Computed values

Calculations on Ga on N's site in wurtzite GaN (P63mc) (charge -1, spin 1/2, about Cs symmetry, nucleus: Ga with 4 Ga at 2.20 to 2.26 Å, part of the defect and with the most spin) with DD-PBE0 on HSE06 geometries (remark: the isotropic part lacks core polarization) yield an isotropic ⁶⁹Ga hyperfine coupling a of -74.3 MHz and an axial ⁶⁹Ga hyperfine coupling b (A∥ = a + 2b) of 136 MHz.

Calculations on a zinc antisite on the indium site in InGaZnO$_4$ (#10) (Ga and Zn ordered in rows, charge 0, spin 1/2, on the In site with 6 O at a mean 2.19 Å, about C2h symmetry, nucleus: Ga with 5 O at 1.87 to 2.17 Å, 3.89 Å from the atom with the most spin, mean of 2 alike) with r2SCAN on HSE06 geometries (remark: the isotropic part lacks core polarization; in a test radical the isotropic part was over 25% off the all-electron value) yield an isotropic ⁶⁹Ga hyperfine coupling a of -6.99 MHz and an axial ⁶⁹Ga hyperfine coupling b (A∥ = a + 2b) of -0.08 MHz.

With DD-PBE0 on HSE06 geometries, we obtain for a complex of substitutional germanium on the gallium site and a gallium monovacancy in monoclinic Ga$_2$O$_3$ (charge 0, spin 1, on the Ga site with 4 O at a mean 1.84 Å and the Ga site with 4 O at a mean 1.84 Å, about C2h symmetry, nucleus: Ga with 6 O at 1.92 to 2.08 Å, 1.98 Å from the atom with the most spin, mean of 4 alike) (remark: the isotropic part lacks core polarization) an isotropic ⁶⁹Ga hyperfine coupling a of -42.5 MHz and an axial ⁶⁹Ga hyperfine coupling b (A∥ = a + 2b) of -0.25 MHz.